{"compound": "WFe3Si2", "space_group": "P4/mmm", "method": "HSE06 hybrid DFT", "volume [Å³/atom]": 10.9}
{"compound": "CuAuCa₂P₂", "space_group": "P6̄m2", "system": "(101̄0) biaxial strain, ε = -0.5%", "method": "v2-sregTM", "density of states within about 0.2 eV of the Fermi level [states/eV per atom]": 0.203}
{"compound": "NiAs-type BaO", "space_group": "P63/mmc", "method": "SG4", "lowest optical phonon at the zone centre (negative if imaginary) [cm⁻¹]": 80.58, "mean electronic relative permittivity": 4.686, "long-wavelength refractive index (mean over directions)": 2.165, "birefringence (extraordinary less ordinary index)": 0.060, "measured": "BaO (rock-salt, Fm-3m): refractive index 1.98 (at 589 nm); BaO (rocksalt, Fm-3m): electronic permittivity 3.83"}
{"compound": "AgPdZr", "space_group": "I4mm", "method": "RPA@r²SCAN", "energy of formation [eV/atom]": -0.48}
{"compound": "Sc₂S₃", "space_group": "C2/m", "method": "r2SCAN meta-GGA", "remark": "without LO-TO splitting", "top optical phonon [cm-1]": 356}
{"compound": "ordered Sn₀.₅Si₀.₃₇₅Ge₀.₁₂₅", "space_group": "Cm", "method": "BEEF-vdW", "remark": "doubtful: it includes the strain energy of another functional's geometry", "energy of mixing from SnGe and SnSi in the P-6m2 structure [meV/atom]": 5.106}
{"compound": "TaScO₄", "space_group": "C2/m", "method": "HSE06 hybrid DFT", "calculated smallest direct gap [eV]": 5.875}
{"compound": "InHg₂KSe₄", "space_group": "I222", "method": "DFT (PBEsol)", "mean electron mass [m_e]": 0.26}